* the gas-phase dissociative ionization e⁻ + ZnCl(NEtMe) → Zn(NEtMe)⁺ + Cl + 2 e⁻: ωB97M-V//ωB97X-D3(BJ) (remark: not checked against measurements) thermochemical threshold energy at 0 K 11.84 eV
* 2H-aluminium nitride, Ge_Al defect, charge -1, atom: N with 3 Al at 1.86 to 1.88 Å and 1 Ge at 2.02 Å, 2.0 Å from the defect: PBEsol ΔSCF on r²SCAN geometries (remark: such values missed their lab check) core-level N 1s binding-energy shift (relative to the perfect crystal) -0.69 eV
* tetragonal rutile stannic oxide, Bᵢ defect, in the lowest form on its migration path: DFT-HSE06 (remark: not checked against measurements) relaxation volume (charge +3, Fermi level at the valence band top) 3.6 Å³, relaxation volume (charge +3, Fermi level at the conduction band bottom) 30.1 Å³
* OH-terminated amorphous SiO₂ (4.1 OH nm⁻²), reaction O-H* + Ru(tmm)(CO)3 → O-Ru(CO)3(tmm·H)* (Ru(tmm)(CO)3 = tricarbonyl(trimethylenemethane)ruthenium) at a full inhibitor layer of 2,2,6,6-tetramethyl-3,5-heptanedione (enol) (bound by Hthd + OH* → C11H19O2* + H2O; 1.4 per nm²), 1.45 nm² cell, gas at 10 Pa: transition-state theory on ωB97M-V//r²SCAN+rVV10 (remark: not checked against measurements; an unconfirmed saddle; one patch of a glass that a learned potential made; the reference layer relaxed to a lower form; the slab has a lower form; with estimated vibrations) Arrhenius activation energy of the reaction from the adsorbed state (250 °C) 1.84 eV, log10 of the rate constant of the reaction from the adsorbed state in s⁻¹ (250 °C) -5.8, log10 of the reverse rate constant in s⁻¹ (250 °C) 4.1, log10 of the forward rate per site in s⁻¹, ignoring the reverse reaction (250 °C) -14.6
* moly disilicide (MoSi₂) in No. 139, freestanding 0.78 nm thick membrane with (001) surface orientation, made, 6 atomic layers, both faces Si-terminated and cut 1.29 Å above the next Mo layer, with 9.7 F atoms/nm² adsorbed in an ordered layer on the top face, 300 K, current along [110]: DFT-r2SCAN (remark: not checked against measurements) ballistic conductance per width (Fermi level shifted by -0.2 eV) 4.60 G₀/nm, ballistic conductance per width (Fermi level shifted by -0.1 eV) 4.53 G₀/nm, ballistic conductance per width (Fermi level shifted by +0.1 eV) 6.02 G₀/nm, ballistic conductance per width (Fermi level shifted by +0.2 eV) 6.58 G₀/nm
* bare CoSi2(111), ending in a Si-Co-Si trilayer, S atom (in SH; bonded to H, and to Si and Co of the surface) of reacted H2S (split into SH (on Co and Si) and H (on Co)), coverage 0.91 per nm²: RPBE ΔSCF on r²SCAN+rVV10 geometries (remark: its lab check passed, but had no case like this; other products may be lower) core-level S 2p3/2 binding energy (from the Fermi level, calibrated to one measured line) 162.60 eV
* Ir(EtCp)(cod) adsorbed on Ir(111) precovered with 1.2 (EtCp) per nm², 1.61 nm² cell, cod: 1,5-cyclooctadiene: r²SCAN+rVV10//rev-vdW-DF2 (remark: the same calculation in rev-vdW-DF2 missed its lab check on clean surfaces) adsorption energy (negative if bound) -1.63 eV
* Bi on Ta's site in amorphous Ta2N, mean over sites: PBEsol on r²SCAN geometries (remark: not checked against measurements; a learned potential made the glass) substitution energy (against bulk Bi and bulk Ta) 3.22 eV
* O vacancy with 2 Al in place of Hf and Zr beside it near the interface of orthorhombic Hf0.5Zr0.5O2(100) on amorphous SiO2, 0.3 Å into the orthorhombic Hf0.5Zr0.5O2 from interface 1: DFT-HSE06 (remark: one site in one model; this method missed its lab check) isotropic Si-29 hyperfine coupling of the atom with the most spin (charge state -1) -957.1 MHz
* EtCOOH adsorbed on bare Cu2O(111), coverage 0.81 per nm², intact: ωB97M-V//r²SCAN+rVV10 adsorption energy (negative if bound) -1.78 eV
* niobium monophosphide (NbP) in No. 109, slip on (001) with slip vector [11̄0], between atomic planes 1.91 Å apart: LDA on r²SCAN geometries (remark: not checked against measurements) unstable stacking fault energy (relaxed only along the normal) 1703 mJ/m²
* clean m-HfO₂(1̄11), one impact of a neutral 50 eV Ar atom, incident along the normal, on a line that passes 0.80 Å from O 1.2 Å below the top and 1.59 Å from Hf 1.2 Å below the top, slab at 0 K: r²SCAN molecular dynamics (remark: one trajectory, not a mean) greatest depth of the Ar (below the host's highest atom, negative above it) 2.99 Å, closest approach of the projectile to any Hf atom 1.71 Å, closest approach of the projectile to any O atom 1.51 Å, greatest recoil energy of any of the slab's O atoms 14.25 eV, greatest recoil energy of any of the slab's Hf atoms 4.91 eV
* antipolar Pbca phase of HfO₂ with 37.5% Sn substitution on the cation sublattice, stress-free, one quasi-random Hf20Sn12O64 cell: r²SCAN+rVV10 effective coordination number of Sn 6.8, mean bond length of Sn 2.128 Å, effective coordination number of Hf 6.9, mean bond length of Hf 2.134 Å, effective coordination number of O 3.5, mean bond length of O 2.130 Å
* interstitial hydrogen near the interfaces of SiO₂ on the polar basal faces of 4H-SiC, 2.4 Å into the 4H-SiC from interface 2, the C face, (000-1), of 4H-SiC against SiO2, bonded to 1 C + 1 Si at charge +1, bonded to 1 C at charge -1: DFT-HSE06 (remark: one site in one model; this method missed its lab check; includes rebonding) mass-weighted displacement ΔQ between the charge states (+1/0) 4.7 amu^½ Å
* wurtzite ZnO in P63mc, Na on Zn's site next to interstitial H, charge 0, Cs symmetry: HSE06 at r²SCAN's lattice bond length H-O (at the defect) 0.969 Å, distance H···O (to the nearest acceptor that the defect's H faces) 2.163 Å
* bond scission of adsorbed BHOH that gives BOH* and H* on molybdenum (110): rev-vdW-DF2 (remark: not checked against measurements) reaction energy (each species adsorbed separately) -0.16 eV
* [CeCl(H₂O)₇]²⁺ in aqueous solution, dodecahedral, doublet: ωB97M-V/SMD//B3LYP-D4 with no outer waters HOMO energy -9.265 eV, LUMO energy (may be a diffuse state) 0.202 eV, continuum solvation energy -1028.5 kJ/mol, dipole moment (about the center of mass) 20.99 D
* amorphous 10:1:1 indium-gallium-zinc oxide, O atom (bonded to 4 In; 3.61 Å from the defect) at an O vacancy (charge 0; the missing O was bonded to 3 In; nearest metals In at 1.8 Å, In at 1.8 Å, In at 3.0 Å, In at 3.2 Å and In at 3.5 Å): LAK on r²SCAN geometries (remark: such values missed their lab check; a learned potential made the glass) quadrupole coupling C_Q of ¹⁷O 2.99 MHz
* gas-phase ion-pair dissociation e⁻ + C₂H₅I → CH₂ICH₂⁺ (rearranged) + H⁻ + e⁻, parent molecule: iodoethane: r²SCAN-D4//ωB97X-D3(BJ) (remark: not checked against measurements) thermochemical threshold energy at 0 K 10.65 eV
* N absorbed interstitially just under the Si-terminated (111) surface of TiSi₂ (C54), axes a < b < c, the most weakly bound atom of an adsorbed layer of 4.4 N atoms/nm² (3 per cell), with the others left on the surface, most stable site up to 2.15 Å deep: rev-vdW-DF2 (remark: the clean surface is partly reconstructed) vibrational frequency of N in the fixed host (lowest of three modes) 321 cm⁻¹, vibrational frequency of N in the fixed host (middle of three modes) 488 cm⁻¹, vibrational frequency of N in the fixed host (highest of three modes) 673 cm⁻¹
* Mo-doped polar orthorhombic (Pca2_1) ZrO₂ with Mo on 12.5% of the cation sites and compensating vacancies on 6.25% of the cation sites, stress-free, one quasi-random Zr26Mo4O64 cell, uniform polarization reversal with oxygen crossing the cation planes, through Pbcm: DFT-PBEsol (remark: the same calculation in r2SCAN+rVV10 missed its lab check; real films switch at far lower fields) intrinsic coercive field from the path's steepest slope (forward) 25.0 MV/cm, intrinsic coercive field from the path's steepest slope (backward) 20.0 MV/cm
* bond scission of adsorbed CH₃N(C)CH₂CN(CH₃)CH₃ that gives CH₃N(C)CH₂CN(CH₂)CH₃* and H* on nickel (111): rev-vdW-DF2 C-H distance in the transition state (breaking bond) 1.47 Å, magnitude of the transition state's imaginary frequency (rigid slab) 945 cm-1, net Bader charge on the adsorbate in the transition state -0.59 e, zero-point correction to the forward barrier -0.18 eV
* non-crystalline In-Ga oxide of metal composition In:Ga = 1:1, O atom (bonded to 3 In; 2.95 Å from the defect) at an O vacancy holding one H (charge -1; as H on metal; the missing O was bonded to 3 In; nearest metals In at 1.7 Å, In at 1.9 Å, In at 2.4 Å, Ga at 3.4 Å and In at 3.4 Å): DFT-r2SCAN (remark: not checked against measurements; a learned potential made the glass; metals trap two of the electrons, and in HSE06 such forms are almost never as stable as charge +1; without the cell's charged background, about 0.2 eV higher per unit of positive charge; with the core hole its sign may differ) initial-state O 1s binding-energy shift (relative to its element's mean in the defect-free film) -0.61 eV, initial-state O 1s binding-energy shift (relative to the same atom without the defect) 0.01 eV
* zeta-niobia, Bᵢ defect: r²SCAN with HSE06 band edges + a polaron self-interaction correction (remark: a lower state may be missing) zero phonon line (hole capture at charge +2) 3.33 eV, relaxation energy (hole capture at charge +2) 0.69 eV, mean phonon energy (hole capture at charge +2) 93 meV, lower bound on the Huang Rhys factor (hole capture at charge +2) 7.4, classical barrier to nonradiative capture (hole capture at charge +2) 2.51 eV, emission width at 300 K (hole capture at charge +2) 0.61 eV